Computed values

formula & space group & system & method & result \\
\hline
Cd2OS & I-42d & (110) surface, 5.8 Å film & MS2 & electron affinity 4.36 eV \\
GeP & - & two-dimensional (2D) nanosheet & DFT-PBEsol & computed widest gap near the Fermi level 1.436 eV; computed gap between filled and empty levels 1.436 eV \\
Sc2CrH6 & Fm-3m, no. 225 & vanadium dopant on a Cr site, 1 in 4 & r²SCAN+rVV10 & net spin moment of the cell 1 μB; largest spin moment on one atom 0.623 μB \\
Nb3Te4 & P6_3/m, no. 176 & vanadium dopant on a Nb site, 1 in 12 & MACE-MPA-0 (machine-learned potential) & substitution energy 0.59 eV \\